formula & space group & system & method & result \\
\hline
ordered Ga$_{0.5}$In$_{0.5}$P$_{0.5}$Sb$_{0.5}$ & C2/m & on the lattice of GaInAsSb & PBEsol & average nearest-neighbor distance 2.818 Å; average distance from the P site to its 8 nearest neighbors 2.980 Å \\
CdPbSeTe & P3m1 & on the lattice of CdHgSeTe & PBE & average nearest-neighbor distance 2.768 Å; average distance from the Pb site to its 4 nearest neighbors 2.992 Å \\
Sn2 Sr1 & P6/mmm & on the lattice of SrGa2 & r²SCAN & average nearest-neighbor distance 2.809 Å; average distance from the Sn site to its 3 nearest neighbors 2.487 Å \\
layered perovskite Sr$_{2}$RuO$_{4}$ & - & +2% uniaxial strain along [100], other dimensions held & PBE & average nearest-neighbor distance 2.140 Å; smallest first-neighbour distance of strontium 2.465 Å; first-shell Sr bond distance (max.) 2.779 Å \\
K2Zn3P2I2 & Ima2 & on the lattice of K2Zn3P2Br2 & PBE & average nearest-neighbor distance 2.679 Å; mean first-shell distance at the I site 2.991 Å \\
O6 Te1 Zn3 & R3 & -3.6% biaxial strain in the (0001) plane, other dimensions held & PBEsol & average nearest-neighbor distance 1.931 Å; smallest first-neighbour distance of tellurium 1.908 Å; first-shell Te bond distance (max.) 1.939 Å \\
Cu1 In1 O2 & P6$_{3}$/mmc & on the lattice of CuGaO2 & PBEsol & average nearest-neighbor distance 1.814 Å; average distance from the In site to its 6 nearest neighbors 2.051 Å \\
C2 K2 O6 Sr1 & R-3m & on the lattice of K2CaC2O6 & PBEsol & average nearest-neighbor distance 1.663 Å; average distance from the Sr site to its 6 nearest neighbors 2.393 Å \\
Cd2 Ru1 Sc1 & Fm-3m & on the lattice of ScRuGa2 & r²SCAN & average nearest-neighbor distance 2.707 Å; average distance from the Cd site to its 8 nearest neighbors 2.707 Å \\
ordered In$_{0.75}$Ga$_{0.25}$Se & P3m1 & +2% biaxial strain in the (10-10) plane, other dimensions held & PBE+D3(BJ) & average nearest-neighbor distance 2.623 Å; smallest first-neighbour distance of gallium 2.542 Å; first-shell Ga bond distance (max.) 2.639 Å \\
Ca2 F6 Pb1 & P-3m1 & +1% biaxial strain in the (11-20) plane, other dimensions held & PBE & average nearest-neighbor distance 2.402 Å; smallest first-neighbour distance of lead 2.534 Å; first-shell Pb bond distance (max.) 2.657 Å \\
H1 Si3 & P-3m1 & +2% biaxial strain in the (0001) plane, other dimensions held & rev-vdW-DF2 & average nearest-neighbor distance 1.945 Å; smallest first-neighbour distance of silicon 1.506 Å; first-shell Si bond distance (max.) 2.399 Å \\